DFT results

Crystal; Symmetry; Case; Functional; Theoretical smallest direct gap [eV]
In₂BP₃; I4̄m2; (001) in-plane biaxial strain of -1.5%, no out-of-plane cell relaxation; mTASK; 1.016
Al₂GaN₂P; Cm; -; B3LYP; 1.656